TaRh2Al (P4/mmm, #123) by PBEsol+DMFT → largest paramagnetic-state d-shell local moment at long times 0.019 μ_B, instantaneous d-shell moment (maximum over sites) 1.186 μ_B, mass enhancement m*/m 1.040
Ni9In2Sb (P-3m1, #164) by PBEsol+DMFT → largest paramagnetic-state d-shell local moment at long times 0.142 μ_B, instantaneous d-shell moment (maximum over sites) 0.993 μ_B, mass enhancement m*/m 1.697
Ti2CN (Pnnm, #58) by PBEsol+DMFT → largest paramagnetic-state d-shell local moment at long times 0.080 μ_B, instantaneous d-shell moment (maximum over sites) 1.492 μ_B, mass enhancement m*/m 1.094
La2Ru2GeSi (P4mm), at 4 GPa by PBEsol+DMFT → largest paramagnetic-state d-shell local moment at long times 0.033 μ_B, instantaneous d-shell moment (maximum over sites) 1.458 μ_B, mass enhancement m*/m 1.048
TbRu2B2 (I4/mmm, #139) by PBEsol+DMFT → largest paramagnetic-state d-shell local moment at long times 0.114 μ_B, instantaneous d-shell moment (maximum over sites) 1.494 μ_B, mass enhancement m*/m 1.103
Ta2V3 (Fmmm, #69), P = 4 GPa by PBEsol+DMFT → largest paramagnetic-state d-shell local moment at long times 0.336 μ_B, instantaneous d-shell moment (maximum over sites) 1.905 μ_B, mass enhancement m*/m 1.235
HfNi2Cu (P4/mmm) by PBEsol+DMFT → largest paramagnetic-state d-shell local moment at long times 0.037 μ_B, instantaneous d-shell moment (maximum over sites) 1.016 μ_B, mass enhancement m*/m 1.166
Cr2Zn (I4/mmm, #139) by PBEsol+DMFT (remark: not the ground state) → largest paramagnetic-state d-shell local moment at long times 0.280 μ_B, instantaneous d-shell moment (maximum over sites) 1.989 μ_B, mass enhancement m*/m 1.362
YNi2P2 (P-3m1, #164), lattice fixed to that of ScNi2P2 by PBEsol+DMFT → largest paramagnetic-state d-shell local moment at long times 0.068 μ_B, instantaneous d-shell moment (maximum over sites) 1.015 μ_B, mass enhancement m*/m 1.167
NbCo3 (Fmmm, #69) by PBEsol+DMFT → largest paramagnetic-state d-shell local moment at long times 0.470 μ_B, instantaneous d-shell moment (maximum over sites) 1.735 μ_B, mass enhancement m*/m 1.732
ScRhCuSi2 (F222, #22) by PBEsol+DMFT → largest paramagnetic-state d-shell local moment at long times 0.071 μ_B, instantaneous d-shell moment (maximum over sites) 1.124 μ_B, mass enhancement m*/m 1.034
L12 Mn3Ge, -2% isotropic strain within the (001) plane by PBEsol+DMFT → largest paramagnetic-state d-shell local moment at long times 2.736 μ_B, instantaneous d-shell moment (maximum over sites) 3.131 μ_B
VRhSn (F-43m, #216) by PBEsol+DMFT → largest paramagnetic-state d-shell local moment at long times 0.116 μ_B, instantaneous d-shell moment (maximum over sites) 1.991 μ_B
Hf2CrIn (Cmmm, #65) by PBEsol+DMFT → largest paramagnetic-state d-shell local moment at long times 0.355 μ_B, instantaneous d-shell moment (maximum over sites) 1.880 μ_B, mass enhancement m*/m 1.209
Ti2Ge2O7 (C2/m, #12) by PBEsol+DMFT → largest paramagnetic-state d-shell local moment at long times 0.586 μ_B, instantaneous d-shell moment (maximum over sites) 1.321 μ_B, mass enhancement m*/m 2.432
TiTaSi (P4/nmm, #129) by PBEsol+DMFT → largest paramagnetic-state d-shell local moment at long times 0.131 μ_B, instantaneous d-shell moment (maximum over sites) 1.627 μ_B, mass enhancement m*/m 1.118
MnIrCoGe (F-43m, #216), P = 6 GPa by PBEsol+DMFT → largest paramagnetic-state d-shell local moment at long times 3.545 μ_B, instantaneous d-shell moment (maximum over sites) 3.704 μ_B
Y2Ni2Cu (Immm, #71) by PBEsol+DMFT → largest paramagnetic-state d-shell local moment at long times 0.024 μ_B, instantaneous d-shell moment (maximum over sites) 1.001 μ_B, mass enhancement m*/m 1.112
Zr3NbSi4 (Pm, #6) by PBEsol+DMFT → largest paramagnetic-state d-shell local moment at long times 0.047 μ_B, instantaneous d-shell moment (maximum over sites) 1.725 μ_B, mass enhancement m*/m 1.032
MgNi4Sb (F-43m) by PBEsol+DMFT → largest paramagnetic-state d-shell local moment at long times 0.140 μ_B, instantaneous d-shell moment (maximum over sites) 0.986 μ_B, mass enhancement m*/m 1.608
HgNi (Pm-3m, #221), -2.25% isotropic strain within the (001) plane by PBEsol+DMFT → largest paramagnetic-state d-shell local moment at long times 0.101 μ_B, instantaneous d-shell moment (maximum over sites) 0.926 μ_B, mass enhancement m*/m 1.541
LiCuAl2O4 (R-3m), 1 + 1 superlattice by PBEsol+DMFT → largest paramagnetic-state d-shell local moment at long times 0.000 μ_B, instantaneous d-shell moment (maximum over sites) 0.363 μ_B
Fe4Ga3 (I4/mmm) by PBEsol+DMFT → largest paramagnetic-state d-shell local moment at long times 1.743 μ_B, instantaneous d-shell moment (maximum over sites) 2.307 μ_B
TiV2Co6Sn3 (Immm), at 16 GPa by PBEsol+DMFT → largest paramagnetic-state d-shell local moment at long times 0.568 μ_B, instantaneous d-shell moment (maximum over sites) 1.913 μ_B, mass enhancement m*/m 1.896
2H-VTe2 by PBEsol+DMFT → largest paramagnetic-state d-shell local moment at long times 0.818 μ_B, instantaneous d-shell moment (maximum over sites) 2.026 μ_B, mass enhancement m*/m 1.907
RhNiAs (F-43m, #216) by PBEsol+DMFT → largest paramagnetic-state d-shell local moment at long times 0.078 μ_B, instantaneous d-shell moment (maximum over sites) 1.196 μ_B, mass enhancement m*/m 1.231
HfNb2N (P4/nmm) by PBEsol+DMFT → largest paramagnetic-state d-shell local moment at long times 0.184 μ_B, instantaneous d-shell moment (maximum over sites) 1.737 μ_B, mass enhancement m*/m 1.103
KRhSe2 (P-3m1, #164) by PBEsol+DMFT → largest paramagnetic-state d-shell local moment at long times 0.000 μ_B, instantaneous d-shell moment (maximum over sites) 1.166 μ_B
Ca2VO3 (Immm, #71) by PBEsol+DMFT → largest paramagnetic-state d-shell local moment at long times 2.929 μ_B, instantaneous d-shell moment (maximum over sites) 3.000 μ_B
rhombohedral BiFeO3 (R3c), -1% biaxial strain in the (0001) plane by PBEsol+DMFT → largest paramagnetic-state d-shell local moment at long times 4.678 μ_B, instantaneous d-shell moment (maximum over sites) 4.707 μ_B
Hf3VCN3 (Pmmm, #47) by PBEsol+DMFT → largest paramagnetic-state d-shell local moment at long times 2.274 μ_B, instantaneous d-shell moment (maximum over sites) 2.607 μ_B
MnSn4 (Im-3m, #229) by PBEsol+DMFT → largest paramagnetic-state d-shell local moment at long times 2.915 μ_B, instantaneous d-shell moment (maximum over sites) 3.189 μ_B